According to MS0, the yttrium manganese ruthenium phosphide YMnRuP2 (space group I-4m2) has a volume of 14.8 Å³/atom.
According to r2SCAN-L, the Mg-Pt-Au compound Mg3Pt2Au (space group P4/mmm) (+1.5% (110) biaxial strain) has a volume of 16.5 Å³/atom.